Computed values

Compound  Symmetry  Case  Theory  Remark  Result
Cs2ZnTe2  P42/mcm  -  r2SCAN+rVV10, at 300 K with vibrations  -  mean atomic volume at T = 300 K (r²SCAN, lattice vibrations included) 42.47 Å³/atom
Ga2Al7As9  P31m  -  r2SCAN+rVV10  -  computed E_gap 1.72 eV
Re₂TiC₂  #166  -  r²SCAN  -  ρ_calc 13.33 g cm⁻³; decomposition energy (negative if stable) 160 meV/atom; cohesive energy (E_coh) 7.22 eV atom⁻¹; electronic density of states at the Fermi level N(EF) 0.37 per eV per atom
FeNi₇O₈  #225  -  r2SCANh  -  computed E_gap 1.76 eV
SbB₃O₆  #173  -  r2SCAN+rVV10  -  heat of formation -2.20 eV atom⁻¹
In₃Li₃SiTe₄Se₄  #7  (120)-oriented surface  r2SCAN+rVV10  may be polar  surface energy 0.46 J/m2
V₃CoO₉  #15  -  r2SCAN+U  -  maximum on-site magnetic moment 3.01 μ_B; Js 0.00 T; energy change from FM to the most stable non-FM ordering -13 meV per magnetic atom
N₂H₈Cd₄ClF₉  #11  point defect Va_F  the study of a defect in DD-RSH-CAM (with r2SCAN's lattice and size correction)  -  defect acceptor level above the VBM (DD-RSH-CAM) 6.31 eV
defect chalcopyrite CdAl2Te4  I-4  -  GW (G0W0@r2SCAN)  -  computed E_gap 3.01 eV
KNb3O8  P21/m  (001) surface, slab: large  the study of adsorption in HSE06+D4 (starting from r2SCAN's structures)  -  OH adsorption energy (HSE06+D4) 2.38 eV
Mg₄Bi₂O₉  #165  (0001)-oriented surface  r²SCAN  -  semilocal ionisation potential IP = E_vac − EV 6.09 eV; CBM depth below vacuum (semi-local functional) 4.24 eV
Rh₃OsW₂  #31  -  r²SCAN  -  mean E_vac for a set of vacancies 2.84 eV